Calculated properties

PBE+D3(BJ) run on HfZrS2Te2 in Pm, 2D slab, 1-layer slab finished: average nearest-neighbor distance = 2.652 angstrom, vertical distance between the top and bottom atoms = 3.250 angstrom, unit-cell parameter a = 3.763 angstrom, b-axis lattice constant = 6.512 angstrom
r²SCAN run on cubic SbNa3(110) surface, 10.7-Å-thick slab finished: average nearest-neighbor distance = 3.097 angstrom, distance between the top and bottom atomic planes of the slab = 8.594 angstrom, minimum nearest-neighbour distance = 3.048 angstrom
GGA-PBE run on 2H-AlP(11-20) surface, 3.9-Å-thick slab finished: average nearest-neighbor distance = 2.308 angstrom, distance between the top and bottom atomic planes of the slab = 2.275 angstrom, minimum nearest-neighbour distance = 2.308 angstrom
GGA-PBEsol run on In2Ga3As5(100) surface in C2, 4.6-Å-thick slab finished: average nearest-neighbor distance = 2.581 angstrom, distance between the top and bottom atomic planes of the slab = 3.554 angstrom, minimum nearest-neighbour distance = 2.497 angstrom
r²SCAN run on In3GaP4(010) surface in Cm, 10.2-Å-thick slab finished: average nearest-neighbor distance = 2.442 angstrom, distance between the top and bottom atomic planes of the slab = 8.792 angstrom, minimum nearest-neighbour distance = 2.307 angstrom
GGA-PBE run on TiSiO4(010) surface in Cmmm, 6.4-Å-thick slab finished: average nearest-neighbor distance = 1.803 angstrom, distance between the top and bottom atomic planes of the slab = 5.760 angstrom, minimum nearest-neighbour distance = 1.703 angstrom
PBE+D3(BJ) run on tetragonal LaOBiS2, 2D slab, 1-layer slab finished: average nearest-neighbor distance = 2.513 angstrom, vertical distance between the top and bottom atoms = 10.92 angstrom, unit-cell parameter a = 4.013 angstrom
GGA-PBEsol run on GaP(110) surface, 7.7-Å-thick slab finished: average nearest-neighbor distance = 2.329 angstrom, distance between the top and bottom atomic planes of the slab = 6.212 angstrom, minimum nearest-neighbour distance = 2.317 angstrom
GGA-PBEsol run on Ir2NiSi6 in I4/mmm, (100) surface, 7.9 Å film finished: average nearest-neighbor distance = 2.357 angstrom, distance between the top and bottom atomic planes of the slab = 5.976 angstrom, minimum nearest-neighbour distance = 2.297 angstrom
GGA-PBE run on CdSnS3 in R-3, (11-20) surface, 6.6 Å film finished: average nearest-neighbor distance = 2.484 angstrom, distance between the top and bottom atomic planes of the slab = 5.849 angstrom, minimum nearest-neighbour distance = 2.436 angstrom
GGA-PBEsol run on RhCo(10-10) surface in R-3m, 4.5-Å-thick slab finished: average nearest-neighbor distance = 2.421 angstrom, distance between the top and bottom atomic planes of the slab = 3.416 angstrom, minimum nearest-neighbour distance = 2.377 angstrom
GGA-PBE run on In2PSb(11-20) surface in R3m, 4.4-Å-thick slab finished: average nearest-neighbor distance = 2.603 angstrom, distance between the top and bottom atomic planes of the slab = 3.204 angstrom, minimum nearest-neighbour distance = 2.521 angstrom
GGA-PBE run on Al2Cd, slab cut parallel to the (100) plane, approx. thickness: 9 Å, orientation: {110} (parent cubic basis), substitution: Ge for outermost Cd finished: average nearest-neighbor distance = 2.766 angstrom, vertical distance between the top and bottom atoms = 6.978 angstrom, dNN between a substituted site and the rest of the film = 2.733 angstrom
GGA-PBEsol run on NbMoN2(11-20) surface in P-6m2, 7.2-Å-thick slab finished: average nearest-neighbor distance = 2.095 angstrom, distance between the top and bottom atomic planes of the slab = 5.690 angstrom, minimum nearest-neighbour distance = 2.003 angstrom
GGA-PBE run on B3N2As(100) surface in Imm2, 5.7-Å-thick slab finished: average nearest-neighbor distance = 1.535 angstrom, distance between the top and bottom atomic planes of the slab = 8.094 angstrom, minimum nearest-neighbour distance = 1.426 angstrom
GGA-PBE run on TiGeSi(001) surface in C2/c, 8.7-Å-thick slab finished: average nearest-neighbor distance = 2.534 angstrom, distance between the top and bottom atomic planes of the slab = 6.968 angstrom, minimum nearest-neighbour distance = 2.442 angstrom
r²SCAN run on NbCo2Al in P4/mmm, (110) surface, 3.9 Å film finished: average nearest-neighbor distance = 2.461 angstrom, distance between the top and bottom atomic planes of the slab = 2.356 angstrom, minimum nearest-neighbour distance = 2.446 angstrom
r2SCAN+D3(BJ) run on δ-GaSe in P63mc, 2D slab, 1-layer slab finished: average nearest-neighbor distance = 2.446 angstrom, vertical distance between the top and bottom atoms = 4.756 angstrom, unit-cell parameter a = 3.751 angstrom
GGA-PBE run on CSi3(11-20) surface in P3m1, 3.4-Å-thick slab finished: average nearest-neighbor distance = 1.911 angstrom, distance between the top and bottom atomic planes of the slab = 2.722 angstrom, minimum nearest-neighbour distance = 1.770 angstrom
GGA-PBE run on NaCrSe2(11-20) surface in R-3m, 5.7-Å-thick slab finished: average nearest-neighbor distance = 2.589 angstrom, distance between the top and bottom atomic planes of the slab = 4.278 angstrom, minimum nearest-neighbour distance = 2.430 angstrom
GGA-PBEsol run on ferroelectric LiTaO3(11-20) surface, 7.7-Å-thick slab finished: average nearest-neighbor distance = 1.905 angstrom, distance between the top and bottom atomic planes of the slab = 7.609 angstrom, minimum nearest-neighbour distance = 1.794 angstrom
GGA-PBEsol run on Ga2CO(11-20) surface in R3m, 8.2-Å-thick slab finished: average nearest-neighbor distance = 1.917 angstrom, distance between the top and bottom atomic planes of the slab = 7.065 angstrom, minimum nearest-neighbour distance = 1.855 angstrom
GGA-PBEsol run on VNbSe4(100) surface in Cmmm, 4.3-Å-thick slab finished: average nearest-neighbor distance = 2.455 angstrom, distance between the top and bottom atomic planes of the slab = 3.472 angstrom, minimum nearest-neighbour distance = 2.413 angstrom
r2SCAN+D3(BJ) run on HfSSe in Cm, 2D slab, 1-layer slab finished: average nearest-neighbor distance = 2.574 angstrom, vertical distance between the top and bottom atoms = 3.291 angstrom, unit-cell parameter a = 3.692 angstrom, b-axis lattice constant = 12.76 angstrom